First-principles data

When Ag (Fm-3m) is measured, the mean surface energy is 1.14 J/m² (crystal-vapour). DFT (PBE) gives a (10-11) slab of silver (R-3m) (12.3 Å thick film) (remark: doubtful: it includes the strain energy of another functional's geometry) a specific surface energy of 0.74 J/m2.
PBE+D3(BJ) predicts that selenium disulfide (C2) has a mean high-frequency relative permittivity of 8.759 and a mean long-wavelength refractive index of 2.960.